gaseous Al(C5Me5), name: (pentamethylcyclopentadienyl)aluminium
functional: G0W0@ωB97X-D3(BJ)//ωB97X-D3(BJ)
remark: not checked against measurements
electron binding energy of occupied level 14, numbered downward from the highest with degenerate levels taken together: 22.8 eV
electron binding energy of occupied level 15, numbered downward from the highest with degenerate levels taken together: 23.0 eV
electron binding energy of occupied level 16, numbered downward from the highest with degenerate levels taken together: 24.4 eV
electron binding energy of occupied level 17, numbered downward from the highest with degenerate levels taken together: 27.1 eV